Calculated properties

We ran r2SCAN meta-GGA on BaO5Y2Zn (Pnma) and found that its ρ is 6.14 g/cc, its energy relative to competing phases is 1 meV per atom and its cohesive energy per atom is 6.05 eV/atom. When Hf2IrMo (Fm-3m) is calculated with r2SCAN meta-GGA, the ρ is 15.34 g/cc, the energy relative to competing phases is 12 meV per atom, the cohesive energy per atom is 7.01 eV/atom and the total DOS at the Fermi energy is 0.85 per eV per atom. Experimentally, NaN3 (R-3m) has a density of 1.846 g/cm³ (F5_1, trigonal). When NaN3 (R-3m) is calculated with r2SCAN meta-GGA, the ρ is 1.88 g/cc, the energy relative to competing phases is -18 meV per atom and the cohesive energy per atom is 3.99 eV/atom. When Al2AsBi (I-42d) is calculated with r2SCAN+rVV10, the ρ is 5.23 g/cc, the energy relative to competing phases is 44 meV per atom and the cohesive energy per atom is 3.53 eV/atom.